Within HSE06, Si on Ga's site in Cu2InGaS4 in I-4 is found to have a (1+/0) thermodynamic transition level above the valence band edge of 1.65 eV and a (1+/0) thermodynamic transition level below the conduction band edge of 0.02 eV.